* Pd5Pt5Cu2 (C2/m, no. 12): DFT-r2SCAN total DOS at the Fermi energy calculated with SOC 1.24 per eV per atom
* SrMgAu2Zn (I-4m2, no. 119): DFT-r2SCAN total DOS at the Fermi energy calculated with SOC 0.43 per eV per atom